First-principles data

compound  system  method  remark  log10 of the net turnover frequency in s⁻¹ at 150 °C, neglecting competing reactions  log10 of the net turnover frequency in s⁻¹ at 250 °C, neglecting competing reactions  log10 of the net turnover frequency in s⁻¹ at 350 °C, neglecting competing reactions
amorphous SiO2 with 4.1×10¹⁴ OH/cm²  reaction O-H* + Ru(EtCp)(dmpd) → O-Ru(EtCp)* + Hdmpd (Ru(EtCp)(dmpd) = (2,4-dimethylpentadienyl)(ethylcyclopentadienyl)ruthenium) at a full inhibitor layer of acetic acid (bound by AcOH + OH* → C2H3O2* + H2O; 3.4 per nm²), A = 1.45 nm², P = 10 Pa  transition-state theory on optB88-vdW//r²SCAN+rVV10  not checked against measurements; crowded by its periodic images; from a constrained structure, not a true saddle; one patch of a glass that a learned potential made; the slab has a lower form; with estimated vibrations  -9.5  -8.0  -6.9
amorphous Si3N4 with surface densities of 4.3 NH2 and 4.3 NH per nm²  reaction N-H* + Ru(tmm)(CO)3 → N-Ru(CO)3(tmm·H)* (Ru(tmm)(CO)3 = tricarbonyl(trimethylenemethane)ruthenium) at a full inhibitor layer of butanoic acid (bound by nPrCOOH + NH2* → C4H7O2* + NH3; 4.3 per nm²), less one molecule per cell,, A = 1.16 nm², P = 10 Pa  transition-state theory on rev-vdW-DF2//r²SCAN+rVV10  not checked against measurements; its edge-sharing tetrahedra may be unusually reactive; no saddle was found; one patch of a glass that a learned potential made; the product can fall back, so it assumes a further step that takes 1 s; the products lie above the transition state; the slab has a lower form; with estimated vibrations  -32.4  -28.8  -26.3